DFT results

polar orthorhombic (Pca21) ZrO2 with La on 6.25% of the cation sites and Ta on 6.25% of the cation sites, (001) film at -2% biaxial strain, one quasi-random Zr28La2Ta2O64 cell, single domain, axis 1 the long one and 3 along the polarization as counted from fluorite by PBEsol (remark: not checked against measurements) -> elastic constant C11 403 GPa, elastic constant C22 377 GPa, elastic constant C33 380 GPa, elastic constant C23 149 GPa, elastic constant C13 139 GPa, elastic constant C12 186 GPa
4H-SiC (P63mc), interstitial C next to interstitial H, 4H polytype, charge -1, C1 symmetry, local vibrational mode: the 3rd highest of 7 found about its light atoms, an asymmetric C-C-Si stretch by PBEsol at r²SCAN's lattice (remark: further local modes may be missing) -> harmonic wavenumber 1331 cm-1
the gas-phase ion-pair formation e⁻ + SnCl2I2 → SnCl2I⁺ + I⁻ + e⁻ by r²SCAN-D4//ωB97X-D3(BJ) (remark: not checked against measurements) -> thermochemical threshold energy at 0 K 7.64 eV
bare alpha-Al2O3 (0001), Si atom (bonded to H and 3 N) of intact adsorbed SiH(NMe2)3, coverage 0.73 × 10¹⁴ cm⁻² by r²SCAN on r²SCAN+rVV10 geometries -> Bader charge of Si (ground state) 2.92 e, Bader charge of Si (with the core hole, counting its charge) 2.52 e, adsorbate's gain of Bader electrons with the core hole (which overstates the charge transfer) 0.13
amorphous SiCN:H with a hydrogen content of 39 at.% (simulation cell Si36N22C28H54), one N2 molecule, deepest energy well in a single cell, centered 3 Å from the closest atom of the undisturbed matrix, with a closest contact of 2.77 Å between N and H by rev-vdW-DF2 on r²SCAN+rVV10 geometries (remark: not checked against measurements; the glass is a bond-switching model) -> solution energy (from the free gas, negative if bound) -0.31 eV
gaseous Hf(NH2)(NMe2)2, name: amidobis(dimethylamido)hafnium by PBE0-D3(BJ)//ωB97X-D3(BJ) (remark: not checked against measurements) -> vertical ionization energy 5.59 eV, adiabatic ionization energy 5.43 eV, adiabatic electron affinity 0.10 eV, anion vertical detachment energy 0.30 eV
cerium-doped Hf0.5Zr0.5O2 in the polar Pca2_1 phase, Ce on 9.38% of cation sites, zero stress, single Zr15Hf14Ce3O64 SQS cell, homogeneous polarization switching with polar and spacer layers interchanged by HSE06 on r²SCAN+rVV10 geometries (remark: another path to the same state is lower) -> theoretical band gap (at the transition state) 4.1 eV
*CHC + *O → *C2 + *OH on Mo(111) by optB88-vdW//rev-vdW-DF2 (remark: the same calculation in rev-vdW-DF2 missed its lab check) -> activation barrier from the separately adsorbed reactants 0.97 eV
AlH3(N(CH3)3) adsorbed on Al-terminated Al3Ti(110) by detailed balance with unit sticking on r²SCAN+rVV10//rev-vdW-DF2 (remark: the same calculation in rev-vdW-DF2 missed its lab check on binding energies) -> log10 of the desorption rate constant in s⁻¹ (200 °C) 0.4, log10 of the desorption rate constant in s⁻¹ (300 °C) 3.4, log10 of the desorption rate constant in s⁻¹ (400 °C) 5.5
mono-F-terminated Si(100)-(2×1) (one F bonded to each dimer atom), etch step (*Si)2SiF2 + H(g) → (*Si)SiHF2 + *Si• (H• breaking the Si-Si back bond; once the site has reacted with 1 F2), cell area 1.18 nm² by r²SCAN+rVV10 (remark: not checked against measurements) -> reaction energy (from the separated reactants to the product) -1.29 eV
Al(CH3)3 on the Al-terminated (100) surface of RuAl by detailed balance with unit sticking on r²SCAN+rVV10//rev-vdW-DF2 (remark: the same calculation in rev-vdW-DF2 missed its lab check on binding energies) -> log10 of the desorption rate constant in s⁻¹ (200 °C) 1.4, log10 of the desorption rate constant in s⁻¹ (300 °C) 4.4, log10 of the desorption rate constant in s⁻¹ (400 °C) 6.5
gas-phase dissociative electron attachment e⁻ + SiMe2(iBu) → SiMe(iBu)⁻ + CH3 by ωB97M-V//ωB97X-D3(BJ) (remark: not checked against measurements) -> thermochemical threshold energy at 0 K 2.15 eV
the gas-phase dissociative electron attachment e⁻ + Ru(C4H6)(CO)3 → Ru(CO)3⁻ + 1,3-C4H6, ligand: butadiene by PBE0-D3(BJ)//ωB97X-D3(BJ) (remark: not checked against measurements) -> thermochemical threshold energy at 0 K 0.94 eV
gaseous InMe(OtBu)⁺, cation of: (tert-butoxo)(methyl)indium by ωB97M-V//ωB97X-D3(BJ) -> ground-state spin multiplicity 1
gas-phase reaction Al(iPr-amd)(CH3)2 → Al(iPr-amd)(CH3) + CH3, iPr-amd: N,N'-diisopropylacetamidinate by a collision-limit estimate on ωB97M(2)//PBE0-D3(BJ) with Lindemann falloff (remark: not checked against measurements) -> log10 of an upper bound on the rate constant in s⁻¹ (300 °C, in 100 Pa of N2) -15.1
amorphous InGaZnO_x (In/Ga/Zn molar ratio 4/2/3), Zn atom (bonded to 4 O; 3.86 Å from the defect) at an O vacancy holding one H (charge +1; as H on metal; the missing O was bonded to 3 In and 1 Zn; nearest metals In at 1.9 Å, Zn at 2.0 Å, In at 2.5 Å, In at 3.1 Å and Zn at 3.5 Å) by LAK on r²SCAN geometries (remark: such values missed their lab check; a learned potential made the glass) -> quadrupole coupling C_Q of ⁶⁷Zn 35.1 MHz